Calculated properties

Within HSE, the IrIn₂(101) surface [I4/mcm, tetragonal] (slab thickness = 4.3 Å) (remark: doubtful: it includes the strain energy of another functional's geometry) is found to have a surface energy of 0.91 J/m2.
Within r²SCAN, AgCu2 [I4/mmm] is found to have a lattice constant a of 2.746 Å, a lattice constant c of 10.69 Å, a density of 9.682 g/cm³, a mean distance to the nearest neighbour of 2.560 Å and a shortest distance between two atoms of 2.481 Å.
the Ca₂MgS₃(112̄0) surface [P3̄m1, trigonal] (slab thickness = 9.7 Å) was studied in LDA, where its calculated smallest direct gap equals 1.880 eV.
Sn substituting for Al in Nb4Al3 [Cmmm] (1 in 12) was studied in r²SCAN, where its substitution energy equals 1.13 eV.
the KBr₃(001) surface [P1̄, triclinic] (slab thickness = 14.0 Å) was studied in GGA-PBEsol, where its ionization potential equals 6.11 eV.
MgTaRh₂ [P4/mmm, tetragonal] was studied in GGA-PBEsol, where its lattice constant a equals 3.035 Å and its lattice constant c equals 6.658 Å.
Within r²SCAN, Na₈Mo₂N₄SO₃ [P1, triclinic] (remark: doubtful) is found to have a hole mass (harmonic mean over directions) of 6.508 m_e.
Within rev-vdW-DF2, InVCGe [R3m, rhombohedral] is found to have a density of states within about 0.2 eV of the Fermi level of 0.343 states/eV per atom and a mean Fermi velocity of 3.349 10⁵ m/s.
A sheet of HfTaS3Se [Pm] (2 layers) was studied in r²SCAN+D3(BJ), where its mean distance to the nearest neighbour equals 2.503 Å, its height between the outermost atoms equals 9.137 Å and its mean spacing of the layers equals 6.022 Å.
Ir4YBiO12 [C2/m] was studied in LDA (remark: doubtful: it includes the strain energy of another functional's geometry), where its formation energy equals -1.55 eV/atom.
A neutral As-on-Bi antisite defect in SrBiAs [Cmcm, orthorhombic] (30-atom simulation cell) was studied in HSEsol (remark: doubtful: the cells may differ in a second way, such as a distortion that only some of them made, so their differences needn't come from the stated change), where its density of states within about 0.4 eV of the Fermi level equals 0.296 states/eV per atom.
Within r²SCAN+SOC, Sr₆RhGa₂ [P6̄2m, hexagonal] is found to have a density of states within about 0.2 eV of the Fermi level of 0.576 states/eV per atom.
A neutral H interstitial defect in ScZn₂Ge [P4/mmm, tetragonal] (32-site supercell, all Δμ = 0 relative to the elemental phases) was studied in r²SCAN+rVV10 (remark: doubtful), where its formation energy equals 0.31 eV.
Within sX-LDA, the (010) surface of CsHgFCl2 [P21/m] (4.5 Å film) (remark: doubtful: the cells may differ in a second way, such as a distortion that only some of them made, so their differences needn't come from the stated change) is found to have an ionization potential of 7.62 eV.
Within DD-RSH-CAM, substitutional Sn on the Fe site in NaFeO₂ [Pc, monoclinic] (1 in every 8 substituted) is found to have a calculated widest gap near the Fermi level of 3.497 eV, a calculated gap between filled and empty levels of 0.813 eV, a net spin moment of the cell of 4 μB and a largest spin moment on one atom of 4.186 μB.
the SrNiCuSi(112̄0) surface [R3m, rhombohedral] (slab thickness = 10.1 Å) was studied in r²SCAN, where its surface energy equals 1.22 J/m2.
A neutral C interstitial defect in Nb₃Ru₅Co₂Ag₂ [Pm, monoclinic] (24-atom simulation cell) was studied in r²SCAN (remark: doubtful), where its density of states within about 0.4 eV of the Fermi level equals 0.656 states/eV per atom, its spin polarisation near the Fermi level equals -7.83 %, its net spin moment of the cell equals 2.778 μB and its largest spin moment on one atom equals 1.627 μB.
Within GGA-PBEsol, V₂Si₂O₇ [C2/m, monoclinic] is found to have a density of states within about 0.4 eV of the Fermi level of 0.494 states/eV per atom, a spin polarisation near the Fermi level of 100 % and a largest spin moment on one atom of 1.656 μB.
Within rev-vdW-DF2, Zn substituting for Ga (10-fold site) in ScIr2Ga4 [R-3m] (1 in 16) (remark: doubtful: it includes the strain energy of another functional's geometry) is found to have a substitution energy of 0.42 eV.
Ti₂CuAl₄ [R3m, rhombohedral] was studied in EAM (force field), where its bulk modulus equals 70 GPa.
Within GGA-PBEsol, substitutional Al on the Sn site in In₆Sn [R3̄, rhombohedral] (1 in every 5 substituted) is found to have a substitution energy of 0.36 eV.
Substitutional K on the Ba site (14-fold site) in Ba₃Ga₂Al₃ [P6₃/mmc, hexagonal] (1 in every 12 substituted) was studied in HSE, where its density of states within about 0.4 eV of the Fermi level equals 0.371 states/eV per atom.
Within rVV10, substitutional Bi on the Zr site in ordered Zr₀.₅Ti₀.₅Se₂ [P2/m, monoclinic] (1 in every 4 substituted) is found to have a substitution energy of 3.61 eV.
Within MS1, the MgRuIrGe(110) surface [F4̄3m, cubic] (slab thickness = 4.3 Å) is found to have a density of states within about 0.2 eV of the Fermi level of 1.360 states/eV per atom.
A neutral As vacancy (site 3 of 8) in ordered In₀.₆₂₅Al₀.₃₇₅As [Cm, monoclinic] (32-site supercell, all Δμ = 0 relative to the elemental phases) was studied in HSE (remark: doubtful: it includes the strain energy of another functional's geometry), where its formation energy equals 2.58 eV.
Within r²SCAN, substitutional Al on the Zn site in Sc₄AgZn₂In [R3̄m, rhombohedral] (1 in every 8 substituted) is found to have a substitution energy of -0.14 eV.
Within r²SCANh, Sr₂In₄O₇N [P1, triclinic] (widely separated impurity pair) is found to have a calculated widest gap near the Fermi level of 1.959 eV, a calculated gap between filled and empty levels of 1.959 eV, a net spin moment of the cell of 2 μB and a largest spin moment on one atom of 0.766 μB.
Within GGA-PBEsol, substitutional Sn on the Co site (12-fold site) in Co₂Al₅ [P6₃/mmc, hexagonal] (1 in every 8 substituted) is found to have a substitution energy of 3.98 eV.
A (010)-cut slab of V₂FePt₃ (t_film ≈ 11 Å, surface ∥ parent {110}_tet) was studied in rMS-RPBEl (remark: not the ground state; doubtful), where its density of states within about 0.2 eV of the Fermi level equals 0.840 states/eV per atom, its spin polarisation near the Fermi level equals -19.44 % and its largest spin moment on one atom equals 2.780 μB.
Substitutional Ni on the Pt site (next to 8 Al and 4 Pt) in MnPt₃Al₂ [P4/mmm, tetragonal] (1 in every 12 substituted) was studied in r²SCAN, where its substitution energy equals 0.69 eV.
A nanosheet of TaMoS₂Te₂ [Pm, monoclinic] (N = 3 layers) was studied in HSE03 (remark: doubtful), where its work function equals 4.98 eV.
Within v2-sregTM, a neutral H interstitial defect in NpAsS [P4/nmm, tetragonal] (24-atom simulation cell) is found to have a density of states within about 0.4 eV of the Fermi level of 0.804 states/eV per atom, a spin polarisation near the Fermi level of 70.04 %, a net spin moment of the cell of 27.9 μB and a largest spin moment on one atom of 3.521 μB.